When a Zn atom (bonded to 5 O; 2.44 Å from the defect) at interstitial H (charge -1; as a hydroxyl; nearest metals Ga at 2.3 Å, Ga at 2.4 Å, Zn at 2.4 Å, In at 2.6 Å and Zn at 2.7 Å) in amorphous InGaZnO4 is calculated with LAK on r2SCAN geometries (remark: such values missed their lab check; a learned potential made the glass; it may ionize in a larger cell; metals trap two of the electrons, and in HSE06 such forms are almost never as stable as charge +1; includes a lasting rearrangement of the glass), the quadrupole coupling C_Q of ⁶⁷Zn is 22.2 MHz.